## Co3Ga2Ge2 (space group Immm), (100)-oriented surface, 9.7 Å thin film
DFT-PBEsol results
DOS near EF (about ±0.2 eV): 0.756 states/eV per atom

## Hf4CuGa (space group P4/mcc), (101) surface, 6.1 Å film
BEEF-vdW results
DOS near EF (about ±0.2 eV): 1.161 states/eV per atom

## O2V, thin (110)-oriented layer, approx. thickness 13 Å, Se instead of the outermost O
hybrid DFT (HSE06) results
DOS near EF (about ±0.2 eV): 0.074 states/eV per atom
spin polarization near the Fermi level: 77.04 %
largest atomic spin magnetic moment: 1.176 μB

## AuPdSb2 (space group P-3m1), (10-10)-oriented surface, 14.7 Å thin film
WC results
DOS near EF (about ±0.2 eV): 0.467 states/eV per atom

## AlCr5 (space group P4/mmm), (110)-oriented surface, 8.1 Å thin film
DFT-PBEsol results
remark: doubtful
DOS near EF (about ±0.2 eV): 0.911 states/eV per atom
spin polarization near the Fermi level: 8.03 %
largest atomic spin magnetic moment: 1.336 μB

## In3Te2 (space group R-3m)
hybrid DFT (HSE06) results
DOS near EF (about ±0.2 eV): 0.273 states/eV per atom

## NbNi3, thin (0001)-oriented layer, approx. thickness 13 Å, Ti instead of the outermost Nb
HISS results
DOS near EF (about ±0.2 eV): 0.159 states/eV per atom

## CNi3 (space group P6322), (11-20)-oriented surface, 11.3 Å thin film
DFT (r2SCAN) results
DOS near EF (about ±0.2 eV): 0.660 states/eV per atom

## AgInNi2 (space group P-3m1), (10-10)-oriented surface, 5.8 Å thin film
DFT (r2SCAN) results
DOS near EF (about ±0.2 eV): 0.954 states/eV per atom

## N6TaTi5 (space group C2/m), (010)-oriented surface, 4.5 Å thin film
vdW-DF-cx results
DOS near EF (about ±0.2 eV): 0.584 states/eV per atom

## CN4Zr5 (space group Immm)
hybrid DFT (HSE06) results
DOS near EF (about ±0.2 eV): 0.276 states/eV per atom

## LaZrCu (space group Cmcm), (100) surface, 10.1 Å film
hybrid DFT (HSE06) results
DOS near EF (about ±0.2 eV): 0.844 states/eV per atom

## C4Hf5N (space group Immm), (010)-oriented surface, 6.9 Å thin film
hybrid DFT (HSE06) results
DOS near EF (about ±0.2 eV): 0.136 states/eV per atom

## Ag2Al4Cu3Ti (space group Cm), (010)-oriented surface, 8.3 Å thin film
DFT (r2SCAN) results
DOS near EF (about ±0.2 eV): 0.447 states/eV per atom

## Al3Ga2Zn2 (space group C2/m), (100)-oriented surface, 5.7 Å thin film
r2SCAN+SOC results
remark: doubtful
DOS near EF (about ±0.2 eV): 0.304 states/eV per atom

## MnPd8V2, thin (100)-oriented layer, roughly 13 angstroms thick, using the ordered phase's crystallographic axes, outermost palladium atoms replaced by gold
DFT-PBEsol results
remark: doubtful
DOS near EF (about ±0.2 eV): 1.036 states/eV per atom
spin polarization near the Fermi level: 16.94 %
largest atomic spin magnetic moment: 3.902 μB

## CaNiSrZn (space group R3m), (11-20)-oriented surface, 4.2 Å thin film
hybrid DFT (HSE06) results
DOS near EF (about ±0.2 eV): 0.367 states/eV per atom

## Ca3Sr4 (space group I4/mmm)
HLE17 results
DOS near EF (about ±0.2 eV): 1.578 states/eV per atom

## Y3InS (space group Cmcm), (100) surface, 5.8 Å film
hybrid DFT (HSE06) results
DOS near EF (about ±0.2 eV): 0.662 states/eV per atom

## AgMg4Sc3 (space group P4/mmm), (110)-oriented surface, 7.4 Å thin film
hybrid DFT (HSE06) results
DOS near EF (about ±0.2 eV): 0.805 states/eV per atom

## As2K4Pd (space group R-3m), (0001)-oriented surface, 9.2 Å thin film
hybrid DFT (HSE06) results
DOS near EF (about ±0.2 eV): 0.434 states/eV per atom

## Cu2F6La (space group C2/m), (010)-oriented surface, 6.1 Å thin film
DFT-PBEsol results
DOS near EF (about ±0.2 eV): 0.436 states/eV per atom
spin polarization near the Fermi level: -100 %
largest atomic spin magnetic moment: 0.543 μB

## Ga3NbTi4 (space group I4/mcm), (101)-oriented surface, 11.2 Å thin film
DFT (r2SCAN) results
DOS near EF (about ±0.2 eV): 0.771 states/eV per atom
spin polarization near the Fermi level: -2.49 %
largest atomic spin magnetic moment: 1.240 μB

## AsSn2Te (space group R3m), (11-20)-oriented surface, 6.1 Å thin film
DFT (r2SCAN) results
DOS near EF (about ±0.2 eV): 0.348 states/eV per atom

## Ag4Au (space group R-3m)
hybrid DFT (HSE06) results
DOS near EF (about ±0.2 eV): 0.225 states/eV per atom

## Co3FeGe (space group Cmcm), (110)-oriented surface, 7.6 Å thin film
DFT (LDA) results
DOS near EF (about ±0.2 eV): 1.079 states/eV per atom
spin polarization near the Fermi level: -51.03 %
largest atomic spin magnetic moment: 2.895 μB

## Ge2PtZr2 (space group P4/mbm)
optB88-vdW results
DOS near EF (about ±0.2 eV): 0.509 states/eV per atom

## SeTe3W2 (space group Pm), 2D sheet, 1 monolayer
r2SCAN+D3(BJ) results
DOS near EF (about ±0.2 eV): 0.159 states/eV per atom

## Fe4Pd4Ni (space group I4/mmm), (110) surface, 11.4 Å film
hybrid DFT (HSE06) results
remark: doubtful: the cells may be in different spin or electronic states, so their differences needn't come from the stated change
DOS near EF (about ±0.2 eV): 0.322 states/eV per atom
spin polarization near the Fermi level: -29.87 %

## AgAu6Ba2Zn (space group C2/m)
HSE12s results
DOS near EF (about ±0.2 eV): 0.313 states/eV per atom

## Cu3MgNi2 (space group R-3m), (0001)-oriented surface, 6.3 Å thin film
HSEsol results
remark: doubtful
DOS near EF (about ±0.2 eV): 0.397 states/eV per atom

## InAu2Sb (space group R-3m)
DFT (r2SCAN) results
DOS near EF (about ±0.2 eV): 0.433 states/eV per atom
average electron speed at the Fermi level: 11.14 10⁵ m/s